DFT results

compound; space group; case; functional; remark; result
GeBi₂S₄; R3̄m, #166; -; r²SCAN+rVV10; -; atomic volume 24.3 Å³/atom
Y₄RuCu₃; -; (110)-oriented film, about 7 Å thick; PBEsol; -; "unit-cell edge length a 4.802 Å; lattice constant b 13.74 Å; mean nearest-neighbour distance 2.848 Å; thickness t measured between outermost atomic centres 4.879 Å"
NbMoS3Se; Pm; sheet, 1 layer; HSE03; -; D(E) averaged from about 0.2 eV below to about 0.2 eV above E_F 0.396 states/eV per atom
GdRu3B2; P6/mmm; -; r2SCAN; -; "D(E) averaged from about 0.4 eV below to about 0.4 eV above E_F 0.633 states/eV per atom; spin polarization near the Fermi level 17.92 %; largest local magnetic moment (spin contribution) 7.190 μB"
CaIrO3-type magnesium metasilicate; -; rhenium replacing magnesium (Re_Mg), 25% Re; TASK; -; "net spin magnetic moment per cell 1 μB; largest local magnetic moment (spin contribution) 0.806 μB"
La2Cu3Ge; Fmmm; neutral La vacancy (next to 8 Cu and 4 Ge), 36-atom cell; r²SCAN+D3(BJ); -; D(E) averaged from about 0.4 eV below to about 0.4 eV above E_F 0.594 states/eV per atom
Na₂LiSc₆Nb₃N₁₂; Fmm2, #42; -; PBEsol; -; B_0 159 GPa
HfSnS₂Te₂; P3̄m1, #164; neutral sulfur monovacancy (V_S), 24-atom cell; vdW-DF2; -; D(E) averaged from about 0.4 eV below to about 0.4 eV above E_F 0.259 states/eV per atom
Sc3Zn7Ga2; C2/m; (100) surface, 12.7 Å film; HSE06; -; D(E) averaged from about 0.2 eV below to about 0.2 eV above E_F 0.476 states/eV per atom
NbWS₂Se₂; C2/m, #12; freestanding sheet, 2 layers; r²SCAN+SOC; -; vacuum work function 5.72 eV
Co₄CuAgSn₈; C2/m, #12; -; PBEsol; -; formation enthalpy -0.09 eV per atom
TiPd₇Cu₄ (101̄0); P3̄m1, #164; 7.4 Å film; HSE06; doubtful: it includes the strain energy of another functional's geometry; surface energy per unit area 1.52 J m⁻²